First-principles data

crystal	space group	system	method	cell volume per atom [Å^3/atom]
orthorhombic MoAsP	Pca2_1	+1% (001) biaxial strain	PBEsol	15.7
trigonal ordered Sn2PbS0.5Te2.5	P3m1	-	MACE-MPA-0 (machine-learned potential)	32.5
tetragonal PbHgSe2	I-42d	-	LDA	32.4
rhombohedral Ga4Al3SbAs6	R3m	-	r²SCAN	23.7